DFT results

monoclinic BaPO3F (P21/c, monoclinic) / DFT (r2SCAN) / magnetization M: 0.00 Bohr magnetons per atom
YCu2Sb2 (Cmcm), (010) surface / DFT (r2SCAN) (remark: perhaps lowered by a distortion) / surface energy per unit area: 0.82 J/m²
monoclinic Au2CuPd8 (100) surface (C2/m, monoclinic) / DFT (r2SCAN) / surface energy per unit area: 1.60 J/m²
bromellite (BeO), (10-10)-oriented surface / r²SCAN+rVV10 / electron affinity (semilocal DFT): -0.92 eV / semilocal ionization energy: 7.62 eV [measured: BeO (P63mc): electron affinity = 1.5 eV]
triclinic WNa4O5 (P-1, triclinic) / DFT (r2SCAN) / density: 4.98 g cm⁻³ / energy relative to competing phases: -131 meV atom⁻¹ / energy of cohesion: 4.82 eV per atom
orthorhombic PrBO3 (Pnma, orthorhombic) / DFT (r2SCAN) / volume: 12.0 A^3/atom
trigonal Bi2Mg2Ca (P-3m1, trigonal) / DFT (r2SCAN) / shear modulus G: 26 GPa / E-modulus: 64 GPa
orthorhombic HfGd2O5 (Cmcm, orthorhombic), ion: Li, by: interstitial, directions: 1 / a learned potential (on structures that it relaxed and DFT didn't) / MLFF-predicted migration energy Em of Li_i along the easiest route: 0.80 eV
orthorhombic Y7Te2 (Pnma, orthorhombic) / r²SCAN+rVV10 / volume: 31.2 A^3/atom
rhombohedral Ti4C2ON (01-18) surface (R-3m, rhombohedral) / RPBE / N adsorption energy (RPBE): -0.39 eV
monoclinic Zr8C4N3 (C2/m, monoclinic) / DFT (PBEsol) / magnetization M: 0.00 Bohr magnetons per atom
triclinic Ga3Ca3N5 (P-1, triclinic) / hybrid DFT (HSE06) / calculated VBM–CBM gap: 2.97 eV
tetragonal PdBaF4 (I4/mcm, tetragonal) / DFT (r2SCAN) / formation energy per atom: -2.82 eV per atom
tetragonal Ga3Zr5 (101) surface (I4/mcm, tetragonal) / DFT (r2SCAN) / surface energy per unit area: 1.75 J/m²
monoclinic RuMnAs2 (101) surface (P21/m, monoclinic), slab: large / DFT (r2SCAN) / r²SCAN adsorption energy of CO: -0.646 eV
tetragonal Sn4Cu9Ca (110) surface (I4/mcm, tetragonal) / DFT (r2SCAN) / WF: 3.73 eV
orthorhombic Re2C (Pbcn, orthorhombic) / DFT (r2SCAN) / formation energy per atom: 0.31 eV per atom
orthorhombic Ti2CrLiN4 (Imma, orthorhombic) / DFT (PBEsol) / density: 4.97 g cm⁻³ / energy relative to competing phases: 70 meV atom⁻¹ / DOS at EF: 0.18 per eV per atom
ZnTa2O6 (Pbcn) / hybrid DFT (HSE06) / formation energy per atom: -2.64 eV per atom
rhombohedral CdHgSeS (R3m, rhombohedral) / hybrid DFT (HSE06) / calculated VBM–CBM gap: 0.69 eV
tetragonal NiTiY (P4/nmm, tetragonal) / RPA on RPBE's orbitals, for r²SCAN's lowest face / γ_RPA: 1.25 J/m²
monoclinic NbZrO4F (100) surface (Cc, monoclinic) / DFT (r2SCAN) (remark: may be polar) / surface energy per unit area: 1.47 J/m²
tetragonal GaZn2AsN4 (I-4, tetragonal) / hybrid DFT (HSE06) / min[E_CB2(k) − E_CB1(k)] for k near the CBM (HSE06, up to 5 eV): 1.44 eV
FeNi4 (Cmmm) / DFT (r2SCAN) / shear modulus G: 106 GPa / E-modulus: 273 GPa